First-principles data

Compound, Symmetry, expt., Functional, Result
BaTiN2, P4/nmm, -, r2SCAN meta-GGA, density 5.55 g/cm^3; energy above the lowest-energy combination of other phases -117 meV per atom; E_coh 5.60 eV/atom
Cr3Si-type Nb3Si, -, "Nb3Si (Ti3P type, P42/n): density = 7.53 g/cm³", DFT-LDA, density 8.02 g/cm^3; energy above the lowest-energy combination of other phases 71 meV per atom; DOS at the Fermi level 1.30 per eV per atom
Li2Tl2GeTe4, Ibam, -, r2SCAN+rVV10, density 6.04 g/cm^3; energy above the lowest-energy combination of other phases 34 meV per atom; E_coh 2.97 eV/atom
ordered Ta0.5Nb2.5C2, C2/m, -, r2SCAN meta-GGA, density 8.83 g/cm^3; energy above the lowest-energy combination of other phases 54 meV per atom; E_coh 7.67 eV/atom; DOS at the Fermi level 0.28 per eV per atom
Pb2Mn3O8, C2/m, -, r2SCAN+rVV10, density 7.03 g/cm^3; energy above the lowest-energy combination of other phases 1 meV per atom; E_coh 4.89 eV/atom
PrInTe2, R-3m, -, r2SCAN+rVV10, density 5.97 g/cm^3; energy above the lowest-energy combination of other phases 48 meV per atom; DOS at the Fermi level 0.02 per eV per atom
Pt17WO36, P-3m1, -, optB86b-vdW, density 10.59 g/cm^3; energy above the lowest-energy combination of other phases 118 meV per atom
PN5S3F2, R3m, -, r2SCAN+rVV10, density 2.29 g/cm^3; energy above the lowest-energy combination of other phases 510 meV per atom; E_coh 3.72 eV/atom